Simulation summary

| Crystal | Symmetry | Case | Functional | Result |
|---|---|---|---|---|
| orthorhombic BaMnNiSbAs | C222<sub>1</sub> | - | SevenNet-l3i5 (machine-learned potential) | elastic Debye temperature 191.7 K |
| trigonal RbTlS | P3m1 | - | DFT-r2SCAN | formation energy -0.85 eV per atom |
| trigonal Mg<sub>2</sub>In<sub>2</sub>S<sub>3</sub>Te<sub>2</sub> | P-3m1 | - | MACE-MPA-0+D3(BJ) (machine-learned potential) | volume 25.8 Å³ per atom |
| tetragonal InGa<sub>2</sub>AlSb<sub>4</sub> | I-4 | - | DFT-PBEsol | shear modulus (Hill average) 27.66 GPa; Young's modulus (Hill average) 70.04 GPa; elastic constant C11 75.89 GPa; elastic constant C12 37.20 GPa; elastic constant C13 37.02 GPa |
| monoclinic PtAl<sub>7</sub> | P2/m | - | MACE-MPA-0 (machine-learned potential) | formation energy -0.22 eV per atom |
| Lu2NS | P63/mmc | - | DFT-PBEsol | formation energy -1.95 eV per atom |
| CdZn3Te4 | P3m1 | - | HISS+SOC | calculated smallest direct gap 1.859 eV |
| rhombohedral InGa<sub>3</sub>AlAs<sub>5</sub> | R3m | - | optPBE-vdW | volume 25.2 Å³ per atom |
| monoclinic ordered Sc<sub>0.5</sub>Ga<sub>0.5</sub>N | P2/m | +1.2% (100) biaxial strain | DFT-r2SCAN | energy relative to the unstrained cell 4.128 meV/atom; mean in-plane stress, positive in tension 5.143 GPa |
| MgRh5 | R32 | -1.2% biaxial strain in the (0001) plane | PET-OMat-S (machine-learned potential) | lowest optical phonon at the zone centre (negative if imaginary) 101.4 cm⁻¹ |
| orthorhombic KNa<sub>2</sub>ZnH<sub>5</sub> | Immm | -1.5% (001) biaxial strain | DFT-r2SCAN | longest distance from K to its first shell of neighbours 2.847 Å; strain normal to the (001) plane 0.701 % |
| Ba2AsI | R3m | - | MACE-MPA-0 (machine-learned potential) | volume 42.7 Å³ per atom |
| MgPd2Ga | P4/mmm | - | DFT-HSE06 | density of states within about 0.2 eV of the Fermi level 0.368 states/eV per atom; mean Fermi velocity 8.108 10⁵ m/s; shear modulus (Hill average) 31.87 GPa; Young's modulus (Hill average) 88.23 GPa; elastic constant C11 189.6 GPa; elastic constant C12 73.45 GPa |
| orthorhombic SrCaSn<sub>2</sub>O<sub>6</sub> | Imm2 | - | DFT-HSE06 | calculated smallest direct gap 3.805 eV |
| tetragonal MgSn<sub>2</sub>S<sub>3</sub> | I4/mmm | - | DFT-r2SCAN | electron effective mass 0.35 electron masses |
| orthorhombic InAl<sub>2</sub>B<sub>2</sub>N<sub>5</sub> | Imm2 | uniaxial [001] strain of +1.5% | DFT-r2SCAN | energy relative to the unstrained cell 2.325 meV/atom; uniaxial stress, positive in tension 5.464 GPa |
| orthorhombic Nb<sub>5</sub>Cu | Cmmm | at the lattice parameters of V<sub>5</sub>Cu | DFT-PBEsol | density of states within about 0.2 eV of the Fermi level 0.765 states/eV per atom |
| tetragonal Ir<sub>3</sub>Zn | P4/mmm | - | SevenNet-l3i5 (machine-learned potential) | bulk modulus 188 GPa |
| trigonal SrBi<sub>2</sub>O<sub>6</sub> | P-31m | at a pressure of 12 GPa | DFT-r2SCAN | static dielectric constant 11.7 |
| B19 MoIr | - | - | DFT-PBEsol | density of states within about 0.2 eV of the Fermi level 0.674 states/eV per atom; mean Fermi velocity 5.725 10⁵ m/s |
| Ti2Mo | I4/mmm | - | DFT-HSE06 | lowest optical phonon at the zone centre (negative if imaginary) 131.6 cm⁻¹ |
| orthorhombic ordered Cs<sub>0.75</sub>K<sub>0.25</sub>I | Cmmm | - | SOGGA11-X | calculated band gap 6.04 eV |
| Co2VSi3 | P-4m2 | - | LDA (VWN) | calculated band gap 0.00 eV |
| orthorhombic Sr<sub>2</sub>Au<sub>2</sub>ZnSi<sub>5</sub> | Amm2 | uniaxial [100] strain of +0.5% | DFT (LDA) | volume 19.0 Å³ per atom |